Task: estimate the HSE06 (partly with r2SCAN force constants) + T-matrix and Boltzmann transport result for Be on Ga's site in wurtzite GaN (P63mc) (charge -1, no free-carrier scattering, 1e20 defects/cm³) (remark: the same calculation in r2SCAN missed its lab check on dopants that give free carriers).
Answer: mean phonon-defect scattering rate from the mass change alone (1 THz) 0.031 ns⁻¹, mean phonon-defect scattering rate from the mass change alone (1.5 THz) 0.15 ns⁻¹, mean phonon-defect scattering rate from the mass change alone (2 THz) 0.46 ns⁻¹, mean phonon-defect scattering rate from the mass change alone (3 THz) 2.1 ns⁻¹, mean phonon-defect scattering rate from the mass change alone (4 THz) 6.3 ns⁻¹ and mean phonon-defect scattering rate from the mass change alone (6 THz) 41 ns⁻¹

Task: estimate the r2SCAN ΔSCF on r2SCAN+rVV10 geometries result for a surface O atom (bonded to H, and to C of the adsorbate; donating an H bond to O; 0.5 Å above the adsorbate-free surface's top heavy atom) beside reacted CO2 (turned into CHO3 (with OH from the slab, on Hf)) on amorphous HfO2 surface with OH at an areal density of 6.7 nm⁻² (coverage 0.84 per nm²) (remark: its lab check passed, but had no case like this; one small patch, and a learned potential made the glass; other products may be lower).
Answer: core-level O 1s binding energy (from the vacuum level of the adsorbate-free surface, calibrated to one measured line) 537.30 eV, core-level O 1s binding-energy shift (relative to the substrate's own line) 2.96 eV, initial-state part of the O 1s shift (relative to the substrate's own line) 1.25 eV and final-state (screening) part of the O 1s shift (relative to the substrate's own line) 1.71 eV

Task: estimate the r2SCAN+rVV10 result for K_B in h-BN (P6_3/mmc).
Answer: Bader charge of the K atom (defect charge -2) 0.78 e

Task: estimate the r2SCAN meta-GGA result for an O atom (bonded to 1 In and 2 Ga; 3.48 Å from the defect) at interstitial H (charge -1; as a hydroxyl; nearest metals Zn at 2.4 Å, Ga at 2.4 Å, Ga at 2.5 Å, In at 2.7 Å and Zn at 2.7 Å) in amorphous InGaZnO4 cooled from the melt at 270 K/ps (remark: such values missed their lab check; a learned potential made the glass; the structure isn't a minimum in HSE06; it may ionize in a larger cell; metals trap two of the electrons, and in HSE06 such forms are almost never as stable as charge +1).
Answer: quadrupole coupling C_Q of ¹⁷O 5.59 MHz and field-gradient asymmetry η 0.15

Q: What does RPBE on rescaled r2SCAN geometries give for F trapped at a vacancy in W (Im-3m) (F next to 5 W, including the vacancy's formation, F taken from F2 gas) (remark: not checked against measurements)?
A: The solution energy (without zero-point energy) is 2.48 eV and the solution energy (with zero-point energy from r2SCAN) is 2.49 eV.

Q: What does harmonic transition-state theory on r2SCAN+rVV10//rev-vdW-DF2 give for the elementary step AlHI2* → AlHI* + I* at the Al/Co-terminated (110) surface of CoAl (remark: the same calculation in rev-vdW-DF2 missed its lab check on barriers; an adsorbate has partly split; the barrier may be too low, as DFT didn't follow the whole path; the slab's lower magnetic state isn't used)?
A: The log10 of the forward rate constant in s⁻¹ (200 °C) is 9.6, the log10 of the forward rate constant in s⁻¹ (300 °C) is 10.1 and the log10 of the forward rate constant in s⁻¹ (400 °C) is 10.5.

Q: What does PBEsol on HSE06 geometries give for V_Ti in rutile TiO2 (charge -1, spin 1/2, about C1 symmetry, nucleus: O with 3 Ti at 1.95 to 1.97 Å, 3.45 Å from the atom with the most spin) (remark: this charge is never the stable one; the state is in doubt)?
A: The isotropic ¹⁷O hyperfine coupling a is -5.80 MHz, the axial ¹⁷O hyperfine coupling b (A∥ = a + 2b) is -4.72 MHz, the quadrupole coupling eQVzz/h of ¹⁷O is 1.26 MHz and the net spin on the atom (in its Voronoi cell) is 0.029 electrons.

Task: estimate the PBE0-D3(BJ)//ωB97X-D3(BJ) result for gaseous MoCpH2⁻ (quintet, anion of: (cyclopentadienyl)dihydridomolybdenum) (remark: the singlet is spin-contaminated, so the true gap may differ much).
Answer: electronic energy of the singlet relative to the quintet 0.41 eV

Task: estimate the DFT-LDA result for Er-substituted polar orthorhombic ZrO2 with Er on 6.25% of cation sites and 1.56% of the O sites vacant to compensate it ((111) film at -2% biaxial strain, one quasi-random Zr30Er2O63 cell, single domain, axis 1 the long one and 3 along the polarization as counted from fluorite) (remark: not checked against measurements).
Answer: piezoelectric constant d33,f of a clamped film (along its normal) -3.36 pm/V

Task: estimate the r2SCAN+rVV10 result for atomic Cl adsorbed on Si(100)-(2×1), with one OH and one H on each dimer, and every OH on the same side of the row (coverage 0.85 per nm²) (remark: a bond of the surface opens; some Bader basins are ill defined).
Answer: net Bader charge on the adsorbate -0.79 e

Task: estimate the RPBE result for a Ge dangling bond (backed by two Si and one Ge) near the interface of SiO2 on relaxed Si0.5Ge0.5(001) (0.5 Å into the Si0.5Ge0.5 from interface 2, total charge 0, reaction: Ge• + H2 → Ge-H + H) (remark: one path at one site in one model; the released atom ends up bonded, not free; more than one step, with one saddle converged; the same calculation in HSE06 missed its lab check).
Answer: energy of the transition state relative to the neutral dangling bond alone and H2 in the gas 1.85 eV

Task: estimate the optB88-vdW//r2SCAN+rVV10 result for the reaction MoCl5 → MoCl4* + Cl* at a full inhibitor layer of aniline (bound by aniline + OH* → C6H6N* + H2O; 3.9 per nm²) on a-Ta2O5 slab with 4.7 surface OH per nm² (1.27 nm² cell) (remark: not checked against measurements; one patch of a glass that a learned potential made; other bonds change too; the slab has a lower form).
Answer: reaction energy (from the separated reactants to the adsorbed products) 0.31 eV